DFT results

[rev-vdW-DF2] SiBr3CH3(ads) → SiBr3(ads) + CH3(ads) on Si-terminated t-MoSi2(112): C-Si distance in the transition state (breaking bond) = 2.35 Å, magnitude of the transition state's imaginary frequency (rigid slab) = 505 cm-1, net Bader charge on the adsorbate in the transition state = -0.37 e, zero-point correction to the forward barrier = -0.06 eV
[rev-vdW-DF2] *SiCl3CH2CHCH2 → *CH2CHCH2 + *SiCl3 on the Si-terminated (111) facet of NiSi2: C-Si distance in the transition state (breaking bond) = 2.02 Å, magnitude of the transition state's imaginary frequency (rigid slab) = 82 cm-1, net Bader charge on the adsorbate in the transition state = -0.57 e, zero-point correction to the forward barrier = -0.07 eV
[rev-vdW-DF2] the reaction SiHCH2CHCH2* → CH2CHCH2* + SiH* on Si-terminated CoSi2(111): C-Si distance in the transition state (breaking bond) = 2.68 Å, magnitude of the transition state's imaginary frequency (rigid slab) = 193 cm-1, net Bader charge on the adsorbate in the transition state = -0.25 e, zero-point correction to the forward barrier = -0.01 eV